Computed values

formula  symmetry  functional  volume [Å³/atom]
Cs3Mn2Cl9  Cm  r2SCAN+U+rVV10  28.4